DFT (LDA) predicts that neutral antisite Zr on the Au sublattice in GaAuZr4 (space group P4/mcc, #124) (vs. pure elements, 24 atoms/cell) (remark: doubtful: it includes the strain energy of another functional's geometry) has a formation energy of 1.3 eV. r²SCAN+D3(BJ)-ATM predicts that neutral antisite Mg on the Pd sublattice in CuPdMgO4 (space group Imma, #74) (28-atom supercell) has a net spin moment of the cell of 6 μB and a largest spin moment on one atom of 0.862 μB.